Computed values

When a neutral V_{B} center (site 2 of 4) in B₆N₅P (space group Pmm2, no. 25) (48 atoms/cell) is calculated with hybrid DFT (HSE06), the computed widest gap near the Fermi level is 0.749 eV and the computed gap between filled and empty levels is 0.000 eV.
We ran AM05 on a neutral V_{Rb} center in GaRbPH (space group P3m1, no. 156) (36 atoms/cell) and found that its computed widest gap near the Fermi level is 1.639 eV and its computed gap between filled and empty levels is 0.000 eV.
Experimentally, As2S5 (amorphous) has an optical gap of 2.2 eV (optical absorption edge). When As2S5 (space group C2/c) is calculated with GW (G0W0 from r2SCAN), the computed widest gap near the Fermi level is 2.360 eV and the computed gap between filled and empty levels is 2.360 eV.
We ran hybrid DFT (HSE06) on a neutral Ga_{Sc} center (site 2 of 2) in Al₂Ga₃Sc₃N₈ (space group P4̄, no. 81) (32 atoms/cell) and found that its computed widest gap near the Fermi level is 4.129 eV and its computed gap between filled and empty levels is 4.129 eV.
We ran DFT (r2SCAN) on a neutral Se_{S} center in Rb₂As₂SSe₃ (space group P1, no. 1) (32 atoms/cell) and found that its computed widest gap near the Fermi level is 1.740 eV and its computed gap between filled and empty levels is 1.740 eV.
When a Sn_{Pb} center in Hf₂PbSrO₆ (space group Amm2, no. 38) (1-in-4 replacement) is calculated with r2SCAN+rVV10, the computed widest gap near the Fermi level is 3.601 eV and the computed gap between filled and empty levels is 3.601 eV.
We ran HISS on a Ni_{C} center in Si₂CN₄ (space group Aea2, no. 41) (25% Ni-doped) and found that its computed widest gap near the Fermi level is 3.131 eV and its computed gap between filled and empty levels is 2.880 eV.
We ran r2SCAN+D3(BJ)+SOC on a neutral V_{Ag} center (next to 3 Ag and 3 Te) in Ag₈SeTe₃ (space group P1, no. 1) (24 atoms/cell) and found that its computed widest gap near the Fermi level is 0.404 eV and its computed gap between filled and empty levels is 0.000 eV.